Calculated properties

According to DFT (r2SCAN), CaRuB (space group P-6m2) has an imaginary dielectric function ε_2 (interband only) at 0.5 eV of 0.01, an imaginary dielectric function ε_2 (interband only) at 0.75 eV of 0.25, an imaginary dielectric function ε_2 (interband only) at 1 eV of 3.6, an imaginary dielectric function ε_2 (interband only) at 1.25 eV of 9.8, an imaginary dielectric function ε_2 (interband only) at 1.5 eV of 11 and an imaginary dielectric function ε_2 (interband only) at 2 eV of 19.

According to DFT (r2SCAN), Ba2HfP2N6 (space group R-3m) has an energy above hull (E_hull) of 96 meV atom⁻¹, a cohesive energy per atom of 5.38 eV atom⁻¹, a volumetric mass density of 6.03 g/cm3 and a formation energy per atom including spin-orbit coupling of -1.204 eV atom⁻¹.

At the DFT (r2SCAN) level, SrMg4In15 (space group P4/mmm) shows a N_4d(E_F) of Sr in states/(eV·Sr atom) of 0.45, a N_5s(E_F) of In in states/(eV·In atom) of 0.11 and a N_5p(E_F) of In in states/(eV·In atom) of 0.33.

According to r2SCAN+rVV10, Sc3Bi2Sb (space group Immm) has a CIE 1976 lightness of 73, a colour parameter a* of 1, a b* value of -1 and a C*_ab of 1.

At the DFT (r2SCAN) level, Hg2GeF8 (space group C2/m) shows an electron effective mass at 4° from [10−1] of 0.39 m0, an electron effective mass at 26° from c* of 0.40 m0 and an effective mass of electrons along the crystallographic b axis of 0.52 m0.

At the DFT (r2SCAN) level, BaPt4B4 (space group I4/m) shows a volume-normalised absorption cross-section of a small spherical particle in water over 400–700 nm of 15 μm²/μm³ and a volume-normalised absorption cross-section of a small spherical particle in water over 700–1350 nm of 4.8 μm²/μm³.

According to DFT (r2SCAN), Pt3AlB (space group R-3c) has a mean Bader effective charge Q_B of Pt of -0.82 e, a mean Bader effective charge Q_B of Al of 2.17 e and a mean Bader effective charge Q_B of B of 0.29 e.

At the DFT (r2SCAN) level, Rh2PdPt (space group P4mm) shows a volume-normalised absorption cross-section of a small spherical particle in water over 400–700 nm of 7.7 μm²/μm³ and a volume-normalised absorption cross-section of a small spherical particle in water over 700–1350 nm of 1.5 μm²/μm³.

At the DFT (r2SCAN) level, SrIn2Al2 (space group I4/mmm) shows an imaginary dielectric function ε_2 (interband only) at 3 eV of 17 and an imaginary dielectric function ε_2 (interband only) at 5 eV of 3.7.

According to r2SCAN+rVV10, C9H15N5O3 (space group P-1) has a cell volume per atom of 7.9 Å³ per atom.

According to DFT (r2SCAN), TlNi2S3 (space group P-3m1) has a valence-band separation E_v1 − E_v2 of 0.35 eV.

According to DFT (r2SCAN), Ta3WMo4 (space group P4/mmm) has a real part of the relative permittivity at 633 nm of -3.2 and an imaginary dielectric function ε_2(633 nm) of 19.

At the DFT (r2SCAN) level, Li2NpTiS4 (space group P2/m) shows an energy above hull (E_hull) of 66 meV atom⁻¹, a cohesive energy per atom of 4.72 eV atom⁻¹, a volumetric mass density of 4.71 g/cm3 and a formation energy per atom including spin-orbit coupling of -1.707 eV atom⁻¹.

At the DFT (r2SCAN) level, Nb5SiB2 T2 phase shows a N_4d(E_F) of Nb in states/(eV·Nb atom) of 0.49, a N_3p(E_F) of Si in states/(eV·Si atom) of 0.055 and a N_2p(E_F) of B in states/(eV·B atom) of 0.10.

At the DFT (r2SCAN) level, KHg2RhF8 (space group P2/m) shows an effective mass of holes at an angle of 13° to [10−1] of 5.8 m0, a m*_h (∥ [101]) of 12 m0 and a b-axis hole mass m_h,b of 29 m0.

According to DFT (r2SCAN), Mn2NiPt9 (space group P4/mmm) has a μ_0M of 0.72 T and a spin polarisation P(E_F) of -4 %.

At the DFT (r2SCAN) level, ScIr4Zn8 (space group I4/mmm) shows a heat of formation of -0.35 eV atom⁻¹.

At the DFT (r2SCAN) level, HfMn10Si2 (space group Cmcm) shows a heat of formation of -0.17 eV atom⁻¹.

According to DFT (r2SCAN), Ni5RhPt4 (space group P4/mmm) has a bare Drude plasma energy of 6.47 eV, an unscreened plasma energy (minimum over polarisation directions) of 5.44 eV, a lowest-energy plasmon of 22.82 eV, a −ε′/ε″ (633 nm) of 0.72, a solar absorptance of an opaque sample of 26 % and a luminous transmittance of a 10 nm thick film of 18 %.

According to r2SCAN+rVV10, La2SnBi (space group Cmcm) has a g(E_F) of 0.50 per eV per atom.

At the DFT (r2SCAN) level, SrHgF6 (space group R-3m) shows a Hg–F nearest-neighbor distance of 2.08 angstrom and a Sr–F nearest-neighbor distance of 2.70 angstrom.

At the r2SCAN shifted to the HSE06 gap level, K2CdSiO4 (space group Pca21) shows a zero-frequency electronic refractive index of 1.65, an electronic dielectric constant of 2.74, a n at 589 nm of 1.68, a long-wavelength Δn of 0.003, a refractive-index anisotropy at 589 nm of 0.004 and an Abbe number of 44.

At the r2SCAN+U level, BaCrUO6 (space group C2) shows a μ_0M of 0.16 T.

According to DFT (r2SCAN), SrLaN4 (space group C2) has a shear modulus μ of 39.9 GPa, a Young modulus of 104 GPa, a Poisson's ratio σ of 0.30, a volumetric mass density of 5.23 g/cm3, a bulk modulus of 85.8 GPa and an A^U of 2.0.